An O atom (bonded to 1 In, 1 Ga and 1 Zn; 3.32 Å from the defect) at an O vacancy with one H 2.5 Å away (charge -1; as H on metal; the missing O was bonded to 2 In and 2 Zn; the metals nearest to the vacant site are In at 1.7 Å, Zn at 1.8 Å, In at 2.1 Å, Zn at 2.3 Å and Ga at 3.4 Å) in low-density a-InGaZnO₄ (ρ = 5.24 g/cm³) was studied in HSE06 on r²SCAN geometries (remark: such values missed their lab check; a learned potential made the glass; it may ionize in a larger cell; metals trap two of the electrons, and in HSE06 such forms are almost never as stable as charge +1), where its quadrupole coupling C_Q of ¹⁷O equals -5.11 MHz. Within r²SCAN+rVV10 on rev-vdW-DF2 geometries, an ordered monolayer of the phosphonic acid C12H27O3P (R-PO(OH)2 → RPO3* + H2, R = dodecyl) on bare Ir(111) (4.49 molecules per nm², 2 per cell) (remark: this kind of calculation missed its lab check; such changes were mostly too negative) is found to have a change in work function on coating of -1.73 eV.